Calculated properties

WSSe (P2/m) by rev-vdW-DF2 -> ΔE_f -0.5 eV atom⁻¹
NbTa₂C₃ (C2/m), +2.4% uniaxial strain along [001], other dimensions held by GGA-PBE -> DOS within ~0.4 eV of E_F 0.344 states/eV per atom, E_strain 10.66 meV per atom, applied uniaxial stress (σ > 0 for tension) 13.21 GPa
Hf₂SrPbO₆ (P4/mmm), at 12 GPa by SevenNet-l3i5 (machine-learned potential) -> V/N 13 A^3/atom
Ni₃MnK₄F₁₂ (R-3m) by PBE+U -> V/N 15 A^3/atom
NiAs-type CuSn, +1% uniaxial strain along [0001], other dimensions held by PBEsol+D3(BJ) -> calculated E_gap 0.0 eV
Pt₂Ir (Immm), +3% biaxial strain in the (001) plane, other dimensions held by LDA -> calculated E_gap 0.0 eV
Na2Cd3S4 (P-43m) by HSE06@PBE -> calculated lowest direct band-gap energy E_dir 2.348 eV
2H-SnS₂, +5.4% shear strain between [1-100] and [0001] by GW (G0W0@PBE) -> calculated lowest direct band-gap energy E_dir 2.466 eV [measured: unstrained SnS2 (CdI2 type (C6), P-3m1): smallest direct gap = 2.88 eV (direct transition, optical absorption)]
ordered Ta₀.₅Nb₀.₅As (Imm2), +2.4% biaxial strain in the (100) plane by WC -> calculated E_gap 0.0 eV
HfGe₂NbO₈ (C222), -2.4% uniaxial strain along [010] by GGA-PBE -> maximum first-shell bond length around oxygen 2.116 angstrom, average transverse strain 0.661 %
PtFe₃Li₃O₈ (R-3m) by GGA-PBEsol (remark: not the ground state) -> V/N 10 A^3/atom
C₅SiN₈ (R-3m) by PET-OMat-S (machine-learned potential) -> V/N 7 A^3/atom
Ti₂N₂FBr (Pmm2) by SevenNet-0+D3(BJ) (machine-learned potential) -> Voigt–Reuss–Hill shear modulus 31.01 GPa, VRH-averaged elastic modulus E 78.57 GPa, Poisson's ratio (Voigt–Reuss–Hill average) 0.267
Ag₂Ba₃ (R-3), +1% uniaxial strain along [11-20] by GGA-PBEsol -> average transverse strain -0.250 %
Tl2Y2S3O (Pm) by MACE-MPA-0 (machine-learned potential) -> frequency of the lowest Γ-point optical mode (negative values denote imaginary frequencies) 34.31 1/cm
ordered In₀.₅Ga₀.₅Se₀.₇₅Te₀.₂₅ (Cm) by PET-OMAD-S+D3(BJ) (machine-learned potential) -> bulk modulus B 36 GPa